Calculated properties

Crystal & Symmetry & System & Theory & Remark & Result \\
\hline
AlI$_3$ on η2-CuAl(001) with mixed Al/Cu termination (cell axes ordered b < c < a) & - & - & optB88-vdW//rev-vdW-DF2 & the same calculation in rev-vdW-DF2 missed its lab check on binding energies & harmonic Gibbs free energy of adsorption at 10 Pa and 200 °C -1.26 eV; harmonic Gibbs free energy of adsorption at 10 Pa and 300 °C -0.99 eV; harmonic Gibbs free energy of adsorption at 10 Pa and 400 °C -0.73 eV \\
cubic indium(III) oxide & - & Ru$_{In}$ center, S$_6$-symmetric In site, charge +2, 3 unpaired electrons, free-carrier scattering excluded, 1×10²⁰ defects cm⁻³ & r2SCAN + T-matrix and Boltzmann transport & this method missed its lab check on dopants that give free carriers; the defect's scattering is probably a little low; leaves out scattering by the defect's spin or reorientation; the change in the bonds probably reaches beyond the atoms calculated & κ$_L$ (300 K, boundary MFP 20 nm) 3.51 W m-1 K-1; κ$_L$ (300 K, boundary MFP 100 nm) 5.83 W m-1 K-1; κ$_L$ (300 K, boundary MFP 1000 nm) 9.88 W m-1 K-1 \\
bare Cu(111) & - & surface Cu atom (bonded to 9 Cu, and to S of the adsorbate; 0.1 Å above the adsorbate-free surface's top heavy atom; one of 2 alike) beside intact adsorbed Et2S, coverage 1.14 per nm² & r2SCAN on r2SCAN+rVV10 geometries & - & Bader effective charge of copper in the ground state 0.09 e; Bader charge of Cu with the core hole (hole charge included) 0.58 e \\
monoclinic zirconium dioxide & - & Sr$_{Zr}$ center, charge -1, spin 1/2, about C1 symmetry, nucleus: Zr with 7 O at 2.05 to 2.25 Å, 3.14 Å from the atom with the most spin & DD-PBE0 on HSE06 geometries & this charge is never the stable one; the isotropic part is numerically unsure by about 3 MHz; the isotropic part lacks core polarization & isotropic hyperfine parameter a for zirconium-91 3.95 MHz \\
isolated Nb atom adsorbed on the clean α-Al$_2$O$_3$(0001) surface & - & no reaction with the surface & rev-vdW-DF2 & the same calculation in r2SCAN+rVV10 missed its lab check; the program warned about an electronic state & binding energy relative to the free atom (positive = bound) 3.45 eV \\
ordered Hf$_{0.5}$Zr$_{0.5}$O$_2$ & Pc, monoclinic & Si$_{Hf}$ center, net spin moment: 1 μB for charge +1, 0 μB for charge 0 & DD-r2SCAN & it has rearranged away from the named sites; such barriers missed their lab check, and real ones can be far lower & classical activation energy for electron capture at charge +1, from the CC diagram 1.92 eV \\
Ag-doped tetragonal (P42/nmc) ZrO$_2$ with Ag on 6.25% of cation sites and compensating vacancies on 4.69% of O sites & - & σ = 0, single SQS configuration, Zr$_{30}$Ag$_2$O$_{61}$ & LDA & the same calculation in r2SCAN+rVV10 missed its lab check & ΔE relative to the monoclinic phase -5.7 meV per formula unit \\
polar orthorhombic Pca21 phase of HfO$_2$ with selenium on 3.12% of the anion sites & - & fully relaxed Hf$_{32}$O$_{62}$Se$_2$ supercell & r2SCAN & not checked against measurements & a-axis lattice constant 5.285 Å; b-axis length 5.079 Å; unit-cell dimension along the c axis 5.085 Å \\
rhombohedral bismuth(III) telluride & R$\bar{3}$m, rhombohedral & Sb$_{Bi}$ center & r2SCAN+rVV10 with HSE06 band edges & this method missed its lab check & only stable charge state 0.00 e \\
AlN(0001) with 75% F coverage relative to the top-layer Al sites & - & surface Al atom (bonded to 3 N, and to Cl of the adsorbate; 1.7 Å below the adsorbate-free surface's top heavy atom; one of 2 alike) beside intact adsorbed TiCl4, 1.00 nm⁻² coverage & r2SCAN ΔSCF on r2SCAN+rVV10 geometries & its lab check passed, but had no case like this; the slab has an unscreened polarization field; the slab's own field lowers the top's lines by roughly 0.55 eV against the substrate's; its calibration, in a metal, may not carry over; a bond of the surface opens & Al 2p3/2 core-level binding energy (CLBE, from the surface's pre-adsorption vacuum level, aligned to one measured peak) 80.31 eV \\
non-crystalline In–Ga–Zn oxide with [In]:[Ga]:[Zn] = 3:2:1 & - & O atom (of a hydroxyl; neighbours In at 2.16 Å (which has 6 O), In at 2.30 Å (5 O), In at 2.37 Å (6 O); H at 0.979 Å; 0.98 Å from the defect) at interstitial H (charge +1; as a hydroxyl; nearest metals In at 2.5 Å, In at 2.5 Å, In at 2.6 Å, In at 3.1 Å and Ga at 3.3 Å) & LAK with a full core hole on r2SCAN geometries & such values missed their lab check; a learned potential made the glass & shift in the O K-edge absorption threshold with respect to the same atom without the defect 2.13 eV; E$_{centroid}$(with defect) − E$_{centroid}$(without defect) for the same atom's O K-edge absorption 1.04 eV \\
a-SiO$_2$ (4.1 OH/nm²) & - & reaction O-H* + O-Al(OMe)2* → (O)2Al(OMe)* + MeOH (later ligand exchange; following O-H* + Al(OMe)3 → O-Al(OMe)2* + MeOH; the grafted Al is bonded to one O and one OH of the surface), cell area 1.45 nm² & r2SCAN+rVV10 & one patch of a glass that a learned potential made & TS bond length of the new H-O bond 1.26 Å; TS bond length of the scissile O-H bond 1.16 Å; TS bond length of the scissile Al-O bond 1.80 Å; lower bound for the imaginary frequency ν‡ at the saddle point 852 cm-1 \\
monoclinic hafnia & - & nearest-neighbor Si$_{Hf}$–V$_{O}$ pair, O site, CN = 3 (Hf), d$_{avg}$ = 2.08 Å, M = 0 μB (q = 0), 1 μB (q = -1) & r2SCAN & one vibration describes it poorly; from an extrapolated curve; such barriers missed their lab check, and real ones can be far lower & classical activation energy for electron capture at charge 0, from the CC diagram 0.11 eV; Marcus-theory energy barrier to electron capture, initial charge 0 0.02 eV \\
BPSG with an atomic ratio B:P:Si = 3:2:14 (modeled as Si$_{28}$B$_6$P$_4$O$_{75}$) & - & reaction Si-O + HCl → Si-Cl + H-O of one molecule with one Si-O bond, attack at Si 4-fold coordinated by O, leaving O linked to 1 B and 1 Si with a 140° bond angle, one 1.6 Å bond chosen for low product energy & rev-vdW-DF2 on r2SCAN+rVV10 geometries & not checked against measurements; the glass is a bond-switching model & energy of the pre-reaction complex relative to the gas-phase molecule and the bare glass -0.30 eV \\
pristine W(110) & - & surface W atom (bonded to 10 W, and to Ti of the adsorbate; level with the adsorbate-free surface's top heavy atom; one of 2 alike) beside the adsorbed product of the step TiCl2* → TiCl* + Cl* (earlier: TiCl4 dissociates at its bond to Cl, then the fragment gives Cl to the face), 0.88 nm⁻² coverage & RPBE ΔSCF on r2SCAN+rVV10 geometries & its lab check passed, but had no case like this; the product may have lower forms & W 4f7/2 core-level binding energy (CLBE, Fermi-level reference, aligned to one measured peak) 30.92 eV; tungsten 4f7/2 core-electron binding energy shift (ΔCEBE) from the same level in the substrate -0.47 eV \\
regular O atom near the interface of HfO$_2$ on Si(001) & - & 1.2 Å into the amorphous HfO2 from interface 2, the lower (001) face of Si against HfO2, total charge +1, reaction: H in a bond of the channel → H on the interface's O & HISS & one path at one site in one model; not checked against measurements & back-reaction barrier, E$_b$,rev 2.08 eV \\
V_O near the HfO$_2$/Ge(001) interface & - & 0.4 Å into amorphous HfO$_2$ from interface 1, the upper Ge(001) face against HfO$_2$ & HSE06 & one site in one model; one charge is only metastable; includes a wider rearrangement of the stack; the carrier is trapped on other atoms nearby; this method missed its lab check & trap energy E$_T$ − E$_V$ for the +1/0 transition, referenced to the Ge valence band -0.20 eV \\
a-Si$_2$N$_2$O carrying 1.7 NH$_2$, 3.4 OH and 3.4 NH groups per square nanometre & - & surface N atom (bonded to 2 H, and to C of the adsorbate; 0.4 Å above the adsorbate-free surface's top heavy atom) beside reacted CO (turned into CH2NO (with NH2 from the slab, on Si)), 0.85 nm⁻² coverage & PBEsol ΔSCF on r2SCAN+rVV10 geometries & its lab check passed, but had no case like this; one small patch, and a learned potential made the glass; the surface is metastable, as it has a lower form; other products may be lower & N 1s core-level binding energy (CLBE, from the surface's pre-adsorption vacuum level, aligned to one measured peak) 404.86 eV; nitrogen 1s core-electron binding energy shift (ΔCEBE) from the same level in the substrate 2.57 eV \\
atomic Al adsorbed on Al/Rh-terminated RhAl(110) precovered with 15.8 Al per nm² & - & supercell area of 1.01 nm² & r2SCAN+rVV10//rev-vdW-DF2 & the same calculation in rev-vdW-DF2 missed its lab check on clean surfaces; the surface itself rearranges & ΔE$_f$ (reference: Al(s)) 0.77 eV; adsorption energy difference from the bare surface (positive if weaker) 1.32 eV \\
interstitial H near the interface of amorphous Al2O3 on amorphous SiO2 & - & 2.6 Å into the amorphous Al2O3 from interface 1, bonded to 1 O at charge +1, bonded to 2 Al at charge -1 & HSE06 & one site in one model; a metastable level; includes a wider rearrangement of the stack; the H stays a proton, with its electrons on the stack's own atoms; its depth differs with its charge; this method missed its lab check; includes rebonding & energy of the vertical 0 → -1 charge transition level measured from the valence band edge of amorphous Al$_2$O$_3$ 5.87 eV; relaxation energy after the vertical transition from charge 0 to -1 3.48 eV; ΔQ between the relaxed geometries of charge states 0 and -1 19.5 amu^½ Å \\
the aqueous oxidation of the Si-P bond of Si(OH)3-PH2 (a cluster model of phosphorus-doped silicon) by peracetic acid & - & 3 further explicit waters, etchant at 1 mol/L, multistep oxidation & PBE0-D3(BJ)/SMD//B3LYP-D4 & this method missed its lab check; in ωB97M-V/SMD it lies below a neighboring minimum, so is no barrier from that side & ΔG‡(TS3) relative to separated reactants (Si–P scission + 4 H transfers, 25 °C) -301.4 kJ mol⁻¹ \\
bulk Cu2O & Pn-3m & etch reaction 1/2 Cu2O(s) + HCl(g) + 2 pyridine(g) → CuCl(py)2(g) + 0.5 H2O(g) (py = pyridine) & RPBE//r2SCAN+rVV10 & only r2SCAN+rVV10 has a lab check's verdict & overall energy of reaction per atom etched -0.86 eV \\
gaseous CoCp(thf) & - & name: (cyclopentadienyl)(tetrahydrofuran)cobalt & binary-encounter-Bethe (BEB) theory on Hartree-Fock orbitals with an ωB97M-V threshold & not checked against measurements & ionization rate constant K$_{iz}$ for Maxwellian electrons at T$_e$ = 2 eV 1.7e-15 m³/s; ionization rate constant K$_{iz}$ for Maxwellian electrons at T$_e$ = 3 eV 8.2e-15 m³/s; ionization rate constant K$_{iz}$ for Maxwellian electrons at T$_e$ = 5 eV 3.9e-14 m³/s; ionization rate constant K$_{iz}$ for Maxwellian electrons at T$_e$ = 10 eV 1.8e-13 m³/s \\
cubic aluminum & Fm$\bar{3}$m, cubic & complex of two manganese atoms replacing two aluminum atoms, 108 atoms in the defect-free supercell & RPBE on rescaled r2SCAN geometries & not checked against measurements; may not be converged with the k-mesh; only an order of magnitude, with no vibrational entropy & base-10 logarithm of the mass-action constant for pair formation at 100 °C (dilute solution, concentrations per host atom) 1.9; base-10 logarithm of the mass-action constant for pair formation at 400 °C (dilute solution, concentrations per host atom) 1.6 \\
SiHCl$_3$ adsorbed on Si-terminated Mo$_3$Si(110) precovered with 7.4 Br per nm² & - & supercell area of 1.35 nm² & optB88-vdW//rev-vdW-DF2 & the same calculation in rev-vdW-DF2 missed its lab check on clean surfaces & ΔE$_{ads}$ (negative for stable adsorption) -0.44 eV \\
antiferrodistortive STO & - & Os$_{Ti}$ center, charge 0, spin 1, about C1 symmetry, nucleus: O with 1 Os at 1.93 Å, 1 Ti at 2.04 Å and 2 Sr at 2.68 Å, 1.93 Å from the atom with the most spin & HSE06 & some of the distortion may be the host's own & atomic p spin population ρ$_p$ (PAW sphere) 0.116 electrons \\
bare Si(100)-p(2×2), buckled-dimer reconstruction & - & reaction HfCp(NMe2)3 → Hf(C5H5)(NMe2)2* + NMe2* (dissociative adsorption), 1.18 nm² supercell & HSE06-D3(BJ)//r2SCAN+rVV10 & not checked against measurements & adsorption energy before reaction (negative if bound) -2.36 eV \\
amorphous In-Ga oxide (In:Ga = 1:5) & - & O atom (bonded to 3 Ga at 1.82 to 1.92 Å) (the higher in coupling of 2 such), defect-free, quenched sample 8 & LAK on r2SCAN geometries & such values missed their lab check; a learned potential made the glass & electric quadrupole coupling constant C_Q of the O-17 nucleus 4.91 MHz \\
wurtzite GaN & P63mc & Nb on Ga's site, in its lowest form at each charge & r2SCAN & not checked against measurements & Ω$_{rel}$ for q = +2 with E$_F$ at the valence-band maximum 7.1 Å³; V$_{rel}$ (q = +2, E$_F$ = CBM) 18.5 Å³; slope of defect formation energy vs. (001) biaxial tensile strain, charge state +2, Fermi level at VBM -221 meV/%; strain coefficient of the formation energy for uniaxial stress along [100], tension positive, charge state q = +2, E$_F$ = VBM -75 meV/% \\
SiH2CH3 adsorbed on Si-terminated IrSi(011) (axes b < a < c) precovered with 8.9 CH3 per nm² & - & supercell area of 1.57 nm² & RPBE//rev-vdW-DF2 & the same calculation in rev-vdW-DF2 missed its lab check on clean surfaces; the layer has a lower arrangement that the search missed & formation energy referenced to gas-phase CH$_4$, SiH$_4$ and H$_2$ 1.09 eV; adsorption energy difference from the bare surface (positive if weaker) 1.67 eV \\
amorphous LaAlO3 & - & one Ar atom, at one cell's lowest site, centred 2.21 Å from the nearest atom of the undisturbed glass, closest contact Ar to O 2.76 Å & rev-vdW-DF2 on r2SCAN+rVV10 geometries & not checked against measurements; a learned potential made the glass; bonds of the glass change & ΔE$_{sol}$ (free gas → dissolved state, negative if exothermic) 1.23 eV \\
the gas-phase abstraction Zn(C2H5)2 + O → Zn(C2H4)(C2H5) + OH & - & - & transition-state theory with Eckart tunneling on r2SCAN-D4//ωB97X-D3(BJ) & in ωB97M-V at 300 °C it's limited by collisions, so only an upper bound; overstated, as the saddle lies below the reactants; the pair may be trapped as a complex & log10 k$_{HPL}$ at 100 °C (k in cm³/molecule/s) -9.2; log10 k$_{HPL}$ at 200 °C (k in cm³/molecule/s) -9.2; log10 k$_{HPL}$ at 300 °C (k in cm³/molecule/s) -9.1; log10 k$_{HPL}$ at 400 °C (k in cm³/molecule/s) -9.1 \\